Al diffusion along the coincidence interface of Cu(111) with Ti(0001), matched at 4:3 surface cells, rotated by 30°, Ti strained by -0.6% and -0.6%
functional: DFT-r2SCAN
remark: this method missed its lab check; an idealized interface; may depend on the cell's width
segregation energy relative to the most stable site in bulk Cu (negative = favourable): -0.02 eV

F at the Σ3(112)[1-10] symmetric tilt GB in fcc Cu, number of solute atoms per unit GB area = 1.6 nm⁻²
functional: DFT-r2SCAN
remark: this method missed its lab check
E_seg at the most stable site (reference: most stable site in bulk Cu, negative = bound): -0.47 eV